We ran AM05 on the (110) face of ScAgCuIn (space group F-43m, cubic) (11.5 Å film) (remark: doubtful: it includes the strain energy of another functional's geometry) and found that its surface energy is 1.4 J/m^2. When the (010) surface of Au2GaSn2 (space group Cmc21) (13.0 Å film) is calculated with DFT (LDA) (remark: doubtful: it includes the strain energy of another functional's geometry), the surface energy is 0.6 J/m^2. We ran SG4 on the (100) face of uranium boron carbide (space group Cmcm, orthorhombic) (9.0 Å film) (remark: doubtful: it includes the strain energy of another functional's geometry) and found that its surface energy is 3.0 J/m^2. When the (11-20) face of Mg2Zn3Se4Te (space group R3m, rhombohedral) (8.2 Å film) is calculated with DFT-r2SCAN, the surface energy is 0.3 J/m^2.